[r²SCAN] SnWSe4, two-dimensional (2D) nanosheet: mean NN distance = 2.579 Å, thickness excluding van der Waals radii = 3.320 Å, unit cell dimension a = 3.465 Å, b-axis lattice constant = 6.655 Å, mean bond length between the Sn site and its 6 nearest neighbours = 2.817 Å
[GGA-PBE] ordered Ga0.5Al1.5O3 (No. 146), (0001) biaxial strain, ε∥ = +2.4%, ε⊥ = 0: mean NN distance = 1.921 Å, shortest bond length from Al to its first coordination sphere = 1.913 Å, d_max from Al to its first coordination shell = 2.035 Å
[GGA-PBEsol] NaLiNb2O6 (R3), +2% biaxial strain in the (11-20) plane, other dimensions held: mean NN distance = 1.955 Å, shortest bond length from Nb to its first coordination sphere = 1.876 Å, d_max from Nb to its first coordination shell = 2.184 Å
[GGA-PBEsol] Fe2CoPd (No. 65), (010) biaxial strain, ε∥ = +2%, ε⊥ = 0: mean NN distance = 2.456 Å, shortest bond length from Fe to its first coordination sphere = 2.283 Å, d_max from Fe to its first coordination shell = 2.819 Å
[GGA-PBE] kesterite Cu2ZnSnSe4, +2.25% shear, axes [110] and [001]: mean NN distance = 2.465 Å, shortest bond length from Se to its first coordination sphere = 2.432 Å, d_max from Se to its first coordination shell = 2.634 Å
[r²SCAN] ScInAlN3 (P3m1), +1.5% uniaxial strain along [11-20], other dimensions held: mean NN distance = 2.178 Å, shortest bond length from Sc to its first coordination sphere = 2.212 Å, d_max from Sc to its first coordination shell = 2.246 Å
[PBE+D3(BJ)] HfSeTe (No. 156), uniaxial [1-100] strain of +3%, laterally clamped: mean NN distance = 2.737 Å, shortest bond length from Te to its first coordination sphere = 2.884 Å, d_max from Te to its first coordination shell = 2.903 Å
[GGA-PBEsol] Hg3Sn (C2/m), on the lattice of In3Sn: mean NN distance = 2.980 Å, mean bond length between the Hg site and its 12 nearest neighbours = 3.357 Å
[GGA-PBE] NaLiHg (P-6m2), on the lattice of NaAuHg: mean NN distance = 2.987 Å, mean bond length between the Li site and its 3 nearest neighbours = 2.837 Å
[r²SCAN] Ta4NbCr3C4 (No. 6), lattice fixed to that of Ta4NbMo3C4: mean NN distance = 2.097 Å, mean bond length between the Cr site and its 3 nearest neighbours = 2.059 Å
[GGA-PBEsol] TlAu3NI (No. 156), lattice fixed to that of CsAu3NI: mean NN distance = 2.373 Å, mean bond length between the Tl site and its 12 nearest neighbours = 3.555 Å
[GGA-PBEsol] NbV3O8 (Pmmm), +1.5% shear strain between [100] and [010]: mean NN distance = 1.932 Å, shortest bond length from O to its first coordination sphere = 1.917 Å, d_max from O to its first coordination shell = 1.979 Å
[GGA-PBEsol] ordered Sc2Se1.5Te1.5 (No. 5), +1.2% shear, axes [010] and [001]: mean NN distance = 2.713 Å, shortest bond length from Te to its first coordination sphere = 2.833 Å, d_max from Te to its first coordination shell = 2.941 Å
[GGA-PBEsol] AuCuSb (P4/nmm), on the lattice of AuCuAs: mean NN distance = 2.483 Å, mean first-shell distance ⟨R⟩ for the Sb site = 2.427 Å
[GGA-PBEsol] AsSbSeTe2, two-dimensional (2D) nanosheet: mean NN distance = 2.863 Å, thickness excluding van der Waals radii = 6.788 Å, unit cell dimension a = 4.028 Å, mean bond length between the As site and its 6 nearest neighbours = 2.818 Å
[GGA-PBE] ordered Mg0.5Hg0.5B2C2 (No. 10), lattice fixed to that of MgCdB4C4: mean NN distance = 1.757 Å, mean bond length between the Hg site and its 14 nearest neighbours = 2.715 Å
[r²SCAN] LaYAl2O6 (P4/mmm), on the lattice of LaYSc2O6: mean NN distance = 2.157 Å, mean bond length between the Al site and its 6 nearest neighbours = 2.013 Å
[GGA-PBE] ordered GaP0.5As0.5 (No. 8), lattice fixed to that of In2PAs: mean NN distance = 2.600 Å, mean bond length between the Ga site and its 4 nearest neighbours = 2.630 Å
[GGA-PBEsol] SnSb (P-6m2), on the lattice of PbSb: mean NN distance = 3.344 Å, mean bond length between the Sn site and its 12 nearest neighbours = 3.415 Å
[PBE+D3(BJ)] trigonal Se, (0001) biaxial strain, ε∥ = +1.6%, ε⊥ = 0: mean NN distance = 2.437 Å, shortest bond length from Se to its first coordination sphere = 2.437 Å, d_max from Se to its first coordination shell = 2.437 Å
[r²SCAN] TaNb4VN6 (No. 174), uniaxial [1-100] strain of +2%, laterally clamped: mean NN distance = 2.082 Å, shortest bond length from Nb to its first coordination sphere = 2.041 Å, d_max from Nb to its first coordination shell = 2.166 Å
[rev-vdW-DF2] WO2F2 (No. 26), (100) biaxial strain, ε∥ = +2%, ε⊥ = 0: mean NN distance = 1.815 Å, shortest bond length from W to its first coordination sphere = 1.775 Å
[GGA-PBE] Cu2NBr (No. 156), lattice fixed to that of Ni2NBr: mean NN distance = 2.014 Å, mean first-shell distance ⟨R⟩ for the Cu site = 1.897 Å
[GGA-PBEsol] La4Ni3O10 (No. 139), (001) biaxial strain, ε∥ = +1.6%, ε⊥ = 0: mean NN distance = 2.081 Å, shortest bond length from La to its first coordination sphere = 2.391 Å, d_max from La to its first coordination shell = 2.782 Å
[GGA-PBE] Pb3Ge5 (No. 156), lattice fixed to that of Sn3Ge5: mean NN distance = 2.597 Å, mean bond length between the Pb site and its 4 nearest neighbours = 2.793 Å
[r²SCAN] Co6HfZr2Si6 (No. 12), (001) biaxial strain, ε∥ = +1.6%, ε⊥ = 0: mean NN distance = 2.365 Å, shortest bond length from Zr to its first coordination sphere = 2.878 Å, d_max from Zr to its first coordination shell = 3.084 Å
[GGA-PBEsol] ordered Mg0.5Zn0.5Al2S4 (No. 216), lattice fixed to that of MgZnAl4Se8: mean NN distance = 2.519 Å, mean bond length between the S site and its 4 nearest neighbours = 2.535 Å
[GGA-PBEsol] MoSSe, two-dimensional (2D) nanosheet, uniaxial ΔL/L0 = +1.5% along the in-plane direction orthogonal to a shortest lattice vector: mean NN distance = 2.435 Å, thickness excluding van der Waals radii = 3.211 Å, shortest bond length from Mo to its first coordination sphere = 2.397 Å, d_max from Mo to its first coordination shell = 2.522 Å, in-plane lateral strain = -0.315 %
[GGA-PBEsol] Li3Al2 (No. 166), (0001) biaxial strain, ε∥ = +3%, ε⊥ = 0: mean NN distance = 2.767 Å, d_max from Li to its first coordination shell = 3.286 Å
[r²SCAN] ordered MoS0.5Se1.5, two-dimensional (2D) nanosheet, -1.5% equibiaxial in-plane strain: mean NN distance = 2.458 Å, thickness excluding van der Waals radii = 3.398 Å, shortest bond length from Mo to its first coordination sphere = 2.393 Å, d_max from Mo to its first coordination shell = 2.530 Å
[rev-vdW-DF2] Mn2AsCl (P4mm), +4.5% shear strain between [110] and [001]: mean NN distance = 2.418 Å, shortest bond length from As to its first coordination sphere = 2.449 Å, d_max from As to its first coordination shell = 2.456 Å
[GGA-PBEsol] GeSb2SeTe3, sheet, +1.2% biaxial strain in its plane: mean NN distance = 2.924 Å, thickness excluding van der Waals radii = 10.51 Å, shortest bond length from Se to its first coordination sphere = 2.990 Å, d_max from Se to its first coordination shell = 2.996 Å